DFT results

one Al atom adsorbed on the Cu(110) slab with an applied equibiaxial tensile strain of 3%
functional: transition-state theory on RPBE with r2SCAN+rVV10's prefactor
remark: not checked against measurements; the adatom is metastable, as it's lower once it enters or rearranges the surface; the prefactor is assumed, and may be tenfold off
k_ex per path, adatom ↔ surface atom (T = 25 °C): 1e+10 s⁻¹
k_ex per path, adatom ↔ surface atom (T = 100 °C): 3.3e+10 s⁻¹
k_ex per path, adatom ↔ surface atom (T = 250 °C): 1.2e+11 s⁻¹

single tantalum adatom on gold (111) subjected to 3% in-plane biaxial compression
functional: transition-state theory on PBEsol
remark: not checked against measurements; the adatom is metastable, as it's lower once it enters or rearranges the surface; functionals disagree on its spin; the prefactor is assumed, and may be tenfold off
k_ex per path, adatom ↔ surface atom (T = 25 °C): 2.5e+08 s⁻¹
k_ex per path, adatom ↔ surface atom (T = 100 °C): 2.4e+09 s⁻¹
k_ex per path, adatom ↔ surface atom (T = 250 °C): 3.4e+10 s⁻¹
k_ex per path, adatom ↔ surface atom (T = 400 °C): 1.6e+11 s⁻¹

germanium adatom on palladium (100)
functional: transition-state theory on PBEsol
remark: the same calculation in r2SCAN+rVV10 missed its lab check on barriers; the prefactor is assumed, and may be tenfold off
k_ex per path, adatom ↔ surface atom (T = 25 °C): 0.52 s⁻¹
k_ex per path, adatom ↔ surface atom (T = 100 °C): 210 s⁻¹
k_ex per path, adatom ↔ surface atom (T = 250 °C): 200000 s⁻¹
k_ex per path, adatom ↔ surface atom (T = 400 °C): 8.7e+06 s⁻¹

platinum adatom on ruthenium (10-10)
functional: transition-state theory on RPBE with PBEsol's prefactor
remark: the same calculation in r2SCAN+rVV10 missed its lab check on barriers; the slab's magnetism may be an artefact; the prefactor is assumed, and may be tenfold off
k_ex per path, adatom ↔ surface atom (T = 25 °C): 4.9e-19 s⁻¹
k_ex per path, adatom ↔ surface atom (T = 100 °C): 9.1e-13 s⁻¹
k_ex per path, adatom ↔ surface atom (T = 250 °C): 1.3e-05 s⁻¹
k_ex per path, adatom ↔ surface atom (T = 400 °C): 0.12 s⁻¹

a single Ge adatom on Ag(100)
functional: transition-state theory on r2SCAN+rVV10
remark: this method missed its lab check on barriers; the prefactor is assumed, and may be tenfold off
k_ex per path, adatom ↔ surface atom (T = 25 °C): 720 s⁻¹
k_ex per path, adatom ↔ surface atom (T = 100 °C): 62000 s⁻¹
k_ex per path, adatom ↔ surface atom (T = 250 °C): 1e+07 s⁻¹
k_ex per path, adatom ↔ surface atom (T = 400 °C): 1.7e+08 s⁻¹

a single Co adatom on Ta(110) with Mn in a quarter of its top layer
functional: transition-state theory on r2SCAN+rVV10 with PBEsol's prefactor
remark: not checked against measurements; the adatom is partly embedded, or the surface buckles under it; functionals disagree on its spin; the clean slab's structure differs between functionals; the added element's arrangement is assumed; the prefactor is assumed, and may be tenfold off
k_ex per path, adatom ↔ surface atom (T = 25 °C): 0.00017 s⁻¹
k_ex per path, adatom ↔ surface atom (T = 100 °C): 0.36 s⁻¹
k_ex per path, adatom ↔ surface atom (T = 250 °C): 2100 s⁻¹
k_ex per path, adatom ↔ surface atom (T = 400 °C): 270000 s⁻¹

a single Pt adatom on Al(110)
functional: transition-state theory on RPBE with r2SCAN+rVV10's prefactor
remark: the same calculation in r2SCAN+rVV10 missed its lab check on barriers; the adatom is metastable, as it's lower once it enters or rearranges the surface; the prefactor is assumed, and may be tenfold off
k_ex per path, adatom ↔ surface atom (T = 25 °C): 2000 s⁻¹
k_ex per path, adatom ↔ surface atom (T = 100 °C): 130000 s⁻¹
k_ex per path, adatom ↔ surface atom (T = 250 °C): 1.5e+07 s⁻¹
k_ex per path, adatom ↔ surface atom (T = 400 °C): 2.1e+08 s⁻¹

chromium adatom on rhodium (100)
functional: transition-state theory on r2SCAN+rVV10
remark: this method missed its lab check on barriers; the program warned about an electronic state; functionals disagree on its spin; the prefactor is assumed, and may be tenfold off
k_ex per path, adatom ↔ surface atom (T = 25 °C): 8.8e-11 s⁻¹
k_ex per path, adatom ↔ surface atom (T = 100 °C): 3.1e-06 s⁻¹
k_ex per path, adatom ↔ surface atom (T = 250 °C): 0.47 s⁻¹
k_ex per path, adatom ↔ surface atom (T = 400 °C): 350 s⁻¹

platinum adatom on nickel (110)
functional: transition-state theory on r2SCAN+rVV10 with RPBE's prefactor
remark: this method missed its lab check on barriers; the prefactor is assumed, and may be tenfold off
k_ex per path, adatom ↔ surface atom (T = 25 °C): 3000 s⁻¹
k_ex per path, adatom ↔ surface atom (T = 100 °C): 170000 s⁻¹
k_ex per path, adatom ↔ surface atom (T = 250 °C): 1.6e+07 s⁻¹
k_ex per path, adatom ↔ surface atom (T = 400 °C): 2.1e+08 s⁻¹

nickel adatom on iron (100)
functional: transition-state theory on r2SCAN+rVV10 with RPBE's prefactor
remark: this method missed its lab check on barriers; the prefactor is assumed, and may be tenfold off
k_ex per path, adatom ↔ surface atom (T = 25 °C): 0.00044 s⁻¹
k_ex per path, adatom ↔ surface atom (T = 100 °C): 0.67 s⁻¹
k_ex per path, adatom ↔ surface atom (T = 250 °C): 2900 s⁻¹
k_ex per path, adatom ↔ surface atom (T = 400 °C): 290000 s⁻¹

single W adatom on W(110) with 25% of the surface-layer atoms replaced by Ag
functional: transition-state theory on r2SCAN+rVV10
remark: not checked against measurements; the added element's arrangement is assumed; the prefactor is assumed, and may be tenfold off
k_ex per path, adatom ↔ surface atom (T = 25 °C): 6e-20 s⁻¹
k_ex per path, adatom ↔ surface atom (T = 100 °C): 2e-13 s⁻¹
k_ex per path, adatom ↔ surface atom (T = 250 °C): 6.2e-06 s⁻¹
k_ex per path, adatom ↔ surface atom (T = 400 °C): 0.093 s⁻¹